Computed values

MoSi2 [I4/mmm], Pt migration by the interstitial mechanism by DFT (r2SCAN) → Bader charge on Pt in the most stable configuration -2.98 e, magnetic moment of the platinum atom in the minimum-energy configuration 0.0 μB, relaxation volume in the lowest-energy state 28.2 Å³, shortest Pt–Si interatomic distance in the most stable configuration 2.19 Å, shortest Pt–Mo interatomic distance in the most stable configuration 2.67 Å
adsorbate-free Ir (111) facet, Pt atom (in C9H15Pt; bonded to 8 C) of the adsorbed product of the step Pt(MeCp)Me3 → C9H15Pt* + H* (Pt(MeCp)Me3 dissociates at a C-H bond of the ring's methyl), areal coverage of 0.98 per square nanometer by r2SCAN on r2SCAN+rVV10 geometries (remark: the product may have lower forms; a charge-transfer final state, so the main line may lie higher) → Bader charge of Pt with the core hole (hole charge included) 0.43 e, extra electrons in the adsorbate's Bader volumes with the core hole relative to the ground state (overestimate of charge transfer) 0.92
individual Pt atom on a free-standing 1H-MoSe₂ monolayer in which O occupies one Se site of the upper Se plane, landing site when arriving from above by r2SCAN+rVV10 → electrons lost by Pt according to Bader charge analysis -0.12 e, Hirshfeld spin moment of Pt 0.00 μB, net spin moment 0 μB, r_min(Pt–Se) 2.32 Å, r_min(Pt–Mo) 2.74 Å